Within SevenNet-l3i5 (machine-learned potential), In3PAs2 (space group I-4m2, #119) (+1.5% (001) biaxial strain) (remark: without LO-TO splitting) is found to have a top zone-centre optical mode of 305 cm^-1.

Within PET-OMAD-S (machine-learned potential), HfZr4CN4 (space group R-3m, #166) (uniaxial strain ε = +4.5% along [0001]) is found to have an elastic strain energy of 20.30 meV atom⁻¹ and a σ (uniaxial, tension positive) of 12.03 GPa.

MgCdSSe (space group P3m1, #156) was studied in DFT-HSE06, where its computed bandgap energy equals 2.3 eV.

Within HSEsol, Sn4Ge2Se3Te3 (space group P3m1) (+4.5% shear strain between [0001] and [11-20]) (remark: doubtful: the gap is so narrow that the bands may be crossed or inverted) is found to have a computed minimum direct band gap of 0.160 eV.